Calculated properties

1. amorphous SiO<sub>2</sub> with a surface OH density of 4.1 nm⁻², O atom (in a molecule with no bond to the surface; bonded to S; accepting an H bond from O; one of 2 alike) of intact adsorbed MeSO3H, surface concentration Γ = 0.69 nm⁻²: HSE06 ΔSCF on r2SCAN+rVV10 geometries (remark: not checked against measurements; one small patch, and a learned potential made the glass; the surface is metastable, as it has a lower form) ΔE<sub>B</sub>(O 1s) vs. S-bound O in CH3SO3H(g) -0.59 eV
2. dissociation of adsorbed AlCl<sub>2</sub> into adsorbed AlCl and Cl on Rh(211): r2SCAN+rVV10//rev-vdW-DF2 (remark: the same calculation in rev-vdW-DF2 missed its lab check; the slab's lower magnetic state isn't used) transition-state energy relative to the adsorbed reactant 0.07 eV
3. breakdown of CCC already adsorbed on Ni/Si-terminated NiSi(111) into C2* and adsorbed C: optB88-vdW//rev-vdW-DF2 (remark: not checked against measurements; the surface itself rearranges) ΔE of reaction with adsorbates at infinite separation 0.21 eV
4. the gas-phase reaction Zr(OMe)4 + NH3 → Zr(NH2)(OMe)3 + MeOH: ωB97M-V//PBE0-D3(BJ) (remark: not checked against measurements; the saddle lies below the separated products; the barrier from the reactants' complex may be much higher) Δ‡H (one step, 298 K, from separated reactants) 40.4 kJ mol⁻¹, G<sub>TS</sub> − ΣG(separated reactants) at 298 K and 1 bar, one step 82 kJ mol⁻¹, G<sub>TS</sub> − ΣG(separated reactants) at 500 K and 1 bar, one step 109 kJ mol⁻¹, G<sub>TS</sub> − ΣG(separated reactants) at 700 K and 1 bar, one step 136 kJ mol⁻¹